Formula	Case	Functional	Remark	net spin moment, q = 0 [μB]	Nearest-neighbor distance of the H atom, to Si, charge state 0 [angstrom]	IAO atomic charge of H for the defect in charge state 0 [e]	Largest Hirshfeld atomic magnetic moment, on Si, in charge state 0 [μB]
C vacancy with added H near the interface of SiO₂ on the polar faces of 4H-SiC	3.8 Å from the SiO₂/4H-SiC(0001) Si-face interface (interface 1), on the 4H-SiC side	HSE06	one site in one model	1	1.470	-0.14	0.34